(2×1)-reconstructed Si(100) surface with each dimer atom capped by one H, surface Si atom (bonded to H and 2 Si, and to Al of the adsorbate; 0.2 Å above the adsorbate-free surface's top heavy atom) beside reacted AlMe2(OiPr) (inserted into a surface Si-Si bond), surface coverage 0.85 nm⁻² by r2SCAN+rVV10 (remark: other products may be lower) → Si–H bond length 1.51 angstrom, Si-Si bond distance 2.35 angstrom, silicon–aluminum bond distance to the adsorbate 2.50 angstrom
baddeleyite (O2Zr), H_i–Si_Zr pair, charge state -1, C1 symmetry by HSE06 at r2SCAN's lattice → Si–H bond length at the defect 1.407 angstrom
pristine NiAl(110), Si atom (bonded to 2 H, and to 2 Ni of the surface) of intact adsorbed SiH4, surface coverage 1.08 nm⁻² by r2SCAN+rVV10 (remark: partly dissociated, with a bond stretched by over 18%) → Si–H bond length 1.49 angstrom, adsorbate–substrate bond distance d(Si–Ni) 2.30 angstrom, z − z(top heavy atom of the adsorbate-free surface) 1.9 angstrom
amorphous SiO2 surface at a coverage of 4.1 OH per nm², Si atom (in C6H16NSi; bonded to 2 H and N, and to O of the surface) of reacted SiH3(NiPr2) (split into C6H16NSi (on O) and H (on Si)), surface coverage 0.69 nm⁻² by r2SCAN+rVV10 (remark: one small patch, and a learned potential made the glass; the surface is metastable, as it has a lower form; other products may be lower) → Si–H bond length 1.48 angstrom, Si–N bond length 1.74 angstrom, adsorbate–substrate bond distance d(Si–O) 1.65 angstrom, z − z(top heavy atom of the adsorbate-free surface) 0.6 angstrom
gaseous trisilylamine (SiH3(NSi2H6)), Si atom (bonded to 3 H and N; one of 3 alike), one molecule in free space by r2SCAN+rVV10 → Si–H bond length 1.48 angstrom, Si–N bond length 1.73 angstrom
bare Ge(100), with buckled dimers (p(2×2)), Si atom (in SiH3; bonded to 3 H, and to Ge of the surface; one of 2 alike) of reacted Si2H6 (split into 2 × SiH3 (on Ge)), coverage 0.78 per nm² by r2SCAN+rVV10 (remark: other products may be lower) → Si–H bond length 1.49 angstrom, adsorbate–substrate bond distance d(Si–Ge) 2.38 angstrom, z − z(top heavy atom of the adsorbate-free surface) 1.8 angstrom
bare NiSi(010), in the setting Pnma, whose b is the shortest axis, surface Si atom (bonded to H, 4 Ni and Si; 0.1 Å above the adsorbate-free surface's top heavy atom) beside reacted HBr (split into Br (on Si) and H (on Si)), coverage 0.89 per nm² by r2SCAN+rVV10 (remark: the thin slab distorts; the surface is metastable, as it has a lower form; other products may be lower) → Si–H bond length 1.50 angstrom, shortest Si-Ni bond distance 2.27 angstrom, longest Si–Ni bond length 2.45 angstrom, Si-Si bond distance 2.47 angstrom
clean Cu(111), Si atom (bonded to H and 3 C) of intact adsorbed SiHMe3, surface coverage 1.14 nm⁻² by r2SCAN+rVV10 → Si–H bond length 1.55 angstrom, Si–C bond length 1.86 angstrom, z − z(top heavy atom of the adsorbate-free surface) 3.1 angstrom
β-Ga2O3 [#12], H_i–Si_Ga pair, q = 0, 4-coordinate Ga site, point group C1 by RPBE at r2SCAN's lattice → Si–H bond length at the defect 1.553 angstrom
Ru(0001), with a quarter layer of O in hcp hollows (2×2), Si atom (in ClHSi; bonded to H and Cl, and to O and Ru of the surface) of reacted SiH2Cl2 (split into ClHSi (on O and Ru), H (on Ru) and Cl (on Ru)), coverage 0.99 per nm² by r2SCAN+rVV10 (remark: other products may be lower) → Si–H bond length 1.48 angstrom, Si–Cl bond length 2.22 angstrom, adsorbate–substrate bond distance d(Si–O) 1.66 angstrom, adsorbate–substrate bond distance d(Si–Ru) 2.33 angstrom, z − z(top heavy atom of the adsorbate-free surface) 0.9 angstrom
Ir(111)-(2×2) with 0.25 ML of O in fcc sites, Si atom (in SiH2; bonded to 2 H, and to O and Ir of the surface) of reacted SiH4 (split into SiH2 (on Ir and O) and 2 × H (on Ir)), surface coverage 0.98 nm⁻² by r2SCAN+rVV10 (remark: other products may be lower) → Si–H bond length 1.48 angstrom, adsorbate–substrate bond distance d(Si–O) 1.68 angstrom, adsorbate–substrate bond distance d(Si–Ir) 2.38 angstrom, z − z(top heavy atom of the adsorbate-free surface) 1.0 angstrom
(2×1)-reconstructed Si0.5Ge0.5(100) with each dimer atom capped by a single H, surface Si atom (bonded to H and 2 Si, and to C of the adsorbate; 0.1 Å below the adsorbate-free surface's top heavy atom) beside reacted InMe3 (split into CH3In (on Ge) and 2 × CH3 (on Si)), surface coverage 0.82 nm⁻² by r2SCAN+rVV10 (remark: one random arrangement of the alloy; other products may be lower) → Si–H bond length 1.49 angstrom, shortest Si–Si bond 2.33 angstrom, max. Si-Si bond distance 2.38 angstrom, silicon–carbon bond distance to the adsorbate 1.90 angstrom